Simulation summary

With r2SCAN+rVV10, we obtain for the band of the symmetric C-H stretch of CH3 bonded to C (mixed with the antisymmetric C-H stretch of CH3 bonded to N; one mode per cell) at the reacting site after the step O-H* + O-Hf(NEtMe)3* → (O)2Hf(NEtMe)2* + HNEtMe (earlier: Hf(NEtMe)4 binds at O-H and loses NEtMe as HNEtMe) on amorphous SiO$_{2}$ with 4.1 OH/nm² (cell area 1.5 nm²) (remark: not checked against measurements; one small patch, and a learned potential made the glass; the product may have lower forms) an absolute IR intensity A per cell (E-field perpendicular to the surface) of 2.2 km/mol.
With rev-vdW-DF2, we obtain for the band of the Si-Si stretch of SiH2 bonded to two Si (mixed with the motion of the slab's own bonds; Si-Si stretch of SiH2 bonded to Si; one mode per cell) at the reacting site after the step Si2H6(g) → Si2H5* + H* (at the two atoms of one dimer (bare Si and bare Si)) on clean Si(001)-2×1 (2.4 nm² cell) (remark: not checked against measurements; the product may have lower forms) an absolute IR intensity A per cell (E-field perpendicular to the surface) of 0.0 km/mol.